Calculated properties

| crystal | symmetry | system | method | remark | isotropic ²⁹Si hyperfine coupling a [MHz] | axial ²⁹Si hyperfine coupling b (A∥ = a + 2b) [MHz] |
|---|---|---|---|---|---|---|
| diamond cubic Si | Fd-3m | Cd on Si's site, charge +1, spin 3/2, about Td symmetry, nucleus: Si with 4 Si at 2.35 to 2.36 Å, 9.73 Å from the atom with the most spin, mean of 12 alike | HSE06 | the isotropic part lacks core polarization | -0.34 | -0.47 |
| 4H-SiC | #186 | defect pair of a vacant carbon site and magnesium on the silicon site ($\mathrm{Vac_{C}}$–$\mathrm{Mg_{Si}}$), 4H polytype, charge -1, spin 1/2, on the hexagonal site of C and the quasi-cubic site of Si, about Cs symmetry, nucleus: Si with 3 C at 1.88 Å, with the most spin | r²SCAN on HSE06 geometries | the isotropic part lacks core polarization | -383 | -50.3 |
| β-Si$_{3}$N$_{4}$ | - | interstitial carbon ($\mathrm{C_{i}}$), charge +1, spin 1/2, about C1 symmetry, nucleus: Si with 4 N at 1.71 to 1.89 Å, 2.74 Å from the atom with the most spin | HSE06 | the isotropic part lacks core polarization | -52.2 | -2.73 |